Calculations on an Au_Ir center in hexagonal MoIr3 (#194) (substituted fraction x = 1/18) with r2SCAN+rVV10 yield a substitution energy of 1.83 eV.
Calculations on a Hg_Cu center in tetragonal AgCu2PS4 (#121) (substituted fraction x = 1/8) with DFT-HSE06 (remark: doubtful: it includes the strain energy of another functional's geometry) yield a substitution energy of 2.40 eV.
Calculations on a Ti_Mo center in tetragonal TaVMoRu (#99) (substituted fraction x = 1/8) with PET-OMat-S (machine-learned potential) yield a substitution energy of 0.07 eV.
Calculations on a Sb_Se center in hexagonal Y2CSe (#194) (substituted fraction x = 1/8) with DFT-HSE06 yield a substitution energy of 3.36 eV.